Computed values

We ran r²SCAN on GdOsIrSi2 (gadolinium osmium iridium silicide) [I-4m2, tetragonal] and found that its closest Ir–Si contact distance is 2.39 Å, its closest Os–Si contact distance is 2.39 Å and its closest Gd–Si contact distance is 3.18 Å.
When K2Li14Zr3O14 [Immm] is calculated with r²SCAN, the effective electron mass in the b direction is 0.77 m₀, the electron effective mass along c is 1.1 m₀ and the conduction-band effective mass along a is 1.7 m₀.
When Rb2Li2SnO4 (rubidium lithium tin oxide) [C2/m, monoclinic] is calculated with r2SCAN shifted to the HSE06 gap, the refractive index at 589 nm at 5° to the c axis is 1.80, the refractive index n for 589 nm light polarised nearly normal to the b–c plane is 1.83 and the refractive index along the b axis at 589 nm is 1.83.
We ran r2SCAN+U on Rb2Cu(CO3)2 [C2/m, monoclinic] and found that its avg. Bader charge (Rb) is 0.89 e, its avg. Bader charge (Cu) is 1.21 e, its avg. Bader charge (C) is 2.34 e and its avg. Bader charge (O) is -1.28 e.
We ran r2SCAN+rVV10 shifted to the HSE06 gap on Cs2AgICl6 [I4/mmm] and found that its ordinary-ray index of refraction at a wavelength of 589 nm is 0.06 and its refractive index at 589 nm for light polarized along c is 2.47.
When BaMg2Sn2O7 (barium magnesium tin oxide) [I4/mmm, tetragonal] is calculated with r²SCAN, the valence-band separation Ev1 − Ev2 is 0.00 eV.
When Zr2SbS [R3m] is calculated with r²SCAN, the volume per atom is 21 Å3/atom.
We ran r²SCAN on stannite-type Cu2HgGeS4 and found that its shear elastic modulus is 29.1 GPa, its Young's modulus E is 77.5 GPa, its Poisson's ratio is 0.33, its ρ_calc is 5.52 g/cm3, its B is 76.5 GPa and its universal anisotropic index is 0.89. Experiment gives Cu2HgGeS4 (I-42m) a density of 5.5339 g/cm³ (low-temperature tetragonal, calculated from X-ray cell).
We ran r²SCAN on SbP2O7 [P21, monoclinic] and found that its hole effective mass mh* at 2° to the [10−1] axis is 1.4 m₀, its hole effective mass along b is 1.6 m₀ and its hole effective mass mh* at 23° to the [101] axis is 21 m₀.
When the Pt-In-Al compound PtInAl [Pnma, orthorhombic] is calculated with r²SCAN, the N(EF) including spin-orbit coupling is 0.35 per eV per atom.
When Gd(C2O4)Cl·3H2O [P21/c, monoclinic] is calculated with r2SCAN+rVV10, the formation energy per atom is -1.6 eV/atom.
When K2HfBr2Cl4 [C2/m, monoclinic] is calculated with r2SCAN+rVV10, the K 3p electron count per atom (filled states) is 6.0, the potassium 3p band centre (filled states only, valence band top at zero) is -11.65 eV, the Hf 5d electron count per atom (filled states) is 2.5, the Br 4p electron count per atom (filled states) is 5.5, the bromine 4p band centre (filled states only, valence band top at zero) is -0.93 eV and the Cl 3p electron count per atom (filled states) is 5.5.